Simulation summary

W at the Σ13 (510)[001] symmetric tilt grain boundary in bcc Mo, one solute atom per 0.76 nm² by DFT-r2SCAN (remark: this method missed its lab check) → segregation energy at the preferred site with respect to the substitutional position in bulk Mo (negative = exothermic) 0.03 eV